DFT results

Calculations on the etch step *Ga + *OH + HF(g) + NH3(g) → *Ga-F + H2O(g) + NH3(g) (HF turning OH into H2O, with NH3 as the proton's relay, with its F going to Ga) on amorphous InGaZnO4 surface bearing 6.9 OH per square nanometre (1.16 nm² cell) with r2SCAN+rVV10 (remark: one patch of a glass that a learned potential made; the saddle covers only a later part of the step; the surface is metastable, as it has a lower form) yield a Bader charge of the reacting O atom at the transition state of -1.29 e, a Bader charge of the reacting Ga atom at the transition state of 1.98 e, a Bader charge of the reacting F atom at the transition state of -0.80 e and a Bader charge of the reacting N atom at the transition state of -1.14 e.

With r2SCAN, we obtain for a substitutional Ga impurity at the Ni site in NiSi (Pnma, No. 62) (rich limits set by the pure elements or spontaneous vacancies, ignoring other compounds) (remark: not checked against measurements) an E_sol(Ga), Ni-rich, μ_Ga = E_bulk(Ga) of 2.76 eV and an E_sol(Ga), Si-rich, μ_Ga = E_bulk(Ga) of 1.82 eV.

Calculations on an isolated pair of neutral Be and Sr atoms (lowest electronic state found, relative to the separate atoms) with scalar-relativistic CCSD(T) (remark: not checked against measurements; less sure, as one determinant describes the pair poorly) yield an interatomic potential at 1.2 Å of 20.94 eV, an interatomic potential at 1.3 Å of 15.06 eV, an interatomic potential at 1.4 Å of 11.23 eV, an interatomic potential at 1.5 Å of 8.675 eV, an interatomic potential at 1.6 Å of 6.905 eV and an interatomic potential at 1.8 Å of 4.625 eV.

With LDA on r2SCAN+rVV10 geometries, we obtain for a Wulff-shaped particle of tetragonal (P42/nmc) ZrO2 (bare, from bulk and surface energies alone) (remark: the same calculation in r2SCAN+rVV10 missed its lab check; rough under about 2 nm) an equivalent sphere diameter below which it is more stable than the monoclinic (P21/c) phase (at that phase's density) of 0.67 nm.

With r2SCAN, we obtain for an In atom (bonded to 5 O; to 6 O without the defect; 2.34 Å from the defect) at an O vacancy (charge 0; the missing O was bonded to 4 In; nearest metals In at 1.8 Å, In at 2.2 Å, In at 2.3 Å, In at 2.5 Å and In at 3.7 Å) in amorphous In-Ga-Zn oxide (In:Ga:Zn = 5:1:3) (remark: such values missed their lab check, which had only other elements; a learned potential made the glass) a C_Q(¹¹⁵In) of 290 MHz and an electric field gradient asymmetry parameter of 0.48.

Calculations on the reaction SiCl2(g) + H* → SiHCl2* (insertion in a surface bond) at a surface Si atom that is rebonded to a step on H-covered Si(001)-2×1 with rebonded SB steps (4.73 nm² cell) with r2SCAN+rVV10 (remark: not checked against measurements) yield an activation barrier from the adsorbed state of 0.62 eV, a transition-state energy relative to the separated reactants of -0.09 eV, an Ea,rev of 1.99 eV and a maximum uphill energy along the reaction pathway, from any state to any later one of 0.62 eV.

Calculations on the aqueous cleavage of the Si-C bond of Si(OH)3-CH2NH2 (a cluster model of a low-k film, as made or after a plasma) by OH⁻ (3 further explicit waters, etchant at 1 mol/L, associative path) with PBE0-D3(BJ)/SMD//B3LYP-D4 (remark: this method missed its lab check; the change with temperature is unreliable) yield a base-10 logarithm of the per-bond Eyring rate in s⁻¹ at 80 °C and an etchant concentration of 1 mol L⁻¹ of -3.2.

With rev-vdW-DF2, we obtain for the dissociation of Rh(CO)4* into Rh(CO)3* and CO* on the Rh(111) surface precovered with CO at 4.0 nm⁻² (1.01 nm² cell) (remark: this method missed its lab check on clean surfaces' barriers) a transition-state energy relative to the separately adsorbed products of 0.67 eV.

Calculations on a pair of neutral Sc and Lu atoms in vacuum (lowest electronic state found, spin-unrestricted) with scalar-relativistic LDA (remark: unlike r2SCAN's) yield a N↑ − N↓ at 1.6 Å separation of 0.00, a N↑ − N↓ at 1.8 Å separation of 0.00 and a N↑ − N↓ at 2 Å separation of 0.00.

With LDA on r2SCAN+rVV10 geometries, we obtain for a short-circuited Pt(001)/PbTiO3(001)/Pt(001) capacitor with a tetragonal P4mm film (17 cation planes thick, ending in PbO, fcc Pt strained to fit the film, abrupt single-domain model) (remark: not checked against measurements) an E⊥ in the film (normal to the film plane, negative if opposing P) of -1.2 MV/cm.

Calculations on an O atom (bonded to 2 In and 1 Zn; 3.80 Å from the defect) at an O vacancy holding two H (charge +2; as one H on metal and a hydroxyl; the missing O was bonded to 2 In and 1 Zn; nearest metals In at 1.9 Å, Zn at 2.3 Å, In at 2.6 Å, Ga at 2.9 Å and Ga at 3.3 Å) in amorphous In-Ga-Zn oxide (In:Ga:Zn = 3:2:1) with HSE06 on r2SCAN geometries (remark: such values missed their lab check; a learned potential made the glass) yield a C_Q (e²qQ/h) of ¹⁷O of 6.49 MHz.

With r2SCAN on r2SCAN+rVV10 geometries, we obtain for one NO molecule in organosilicate glass (SiCOH) with two methyl groups to three Si (modelled as Si27C18O45H54) (at one cell's lowest site, centred 2.84 Å from the nearest atom of the undisturbed glass, closest contact N to H 2.65 Å) (remark: not checked against measurements; the glass is a bond-switching model; the search can miss sites where the gas takes an electron or reacts) an energy of solution from the gas phase (negative if energetically favourable) of -0.12 eV.